DFT results

Calculations on Pt<sub>3</sub>Cu<sub>2</sub> intermetallic (R-3m) with r2SCAN meta-GGA yield a lowest zone-center optical phonon frequency (negative if imaginary) of 45.10 cm-1.
Calculations on LaYS2 (P4/mmm) with DFT (PBEsol) yield an E<sub>form</sub> of -2.2 eV per atom.
With r2SCAN+SOC, we obtain for SrMgSi<sub>4</sub> (strontium magnesium silicide) (P6/mmm) an E<sub>form</sub> of -0.1 eV per atom.
With r2SCAN meta-GGA, we obtain for platinum silicide (Pm-3m) (with the lattice vectors of RuSi) a DOS within ~0.2 eV of E<sub>F</sub> of 0.237 states/eV per atom and an avg. Fermi velocity v<sub>F</sub> of 11.85 10⁵ m/s.
Calculations on kesterite Cu2ZnSnSe4 (I-4) (+1.5% shear strain between [110] and [001]) with r2SCAN+D3(BJ) yield an energy relative to the unstrained structure of 0.605 meV/atom and a shearing stress of 0.569 GPa.
With r2SCAN+D3(BJ), we obtain for CoV<sub>2</sub>S<sub>6</sub> (cobalt vanadium sulfide) (C2/m) (with the lattice vectors of MnV<sub>2</sub>S<sub>6</sub>) a net magnetic moment μ of 0.1 μ_B/atom.
With rMS-RPBEl, we obtain for RbNa<sub>2</sub>Sc<sub>3</sub>Se<sub>6</sub> (rubidium sodium scandium selenide) (Cm) an E<sub>form</sub> of -1.6 eV per atom.
Calculations on PrInSe<sub>2</sub> (praseodymium indium selenide) (Amm2) with HSE06 hybrid DFT yield a calculated band gap E<sub>g</sub> of 0.0 eV.